Compound, Space group, Method, Result
UCeBa2O6, #12, r2SCAN+U, atomic volume 17 Å^3/atom
Fe2Rb3Se4, #62, r2SCAN+rVV10, avg. Bader charge (Rb) 0.80 e; avg. Bader charge (Fe) 0.96 e; avg. Bader charge (Se) -1.08 e
Ca2RhPuO6, P21/c, r2SCAN+U, nearest-neighbour bond length d(Rh–O) 2.04 Å; nearest-neighbour bond length d(Pu–O) 2.13 Å; nearest-neighbour bond length d(Ca–O) 2.35 Å
SnPd3Sr2Ge4, #115, r2SCAN meta-GGA, density of states at the Fermi level with spin-orbit coupling 0.34 per eV per atom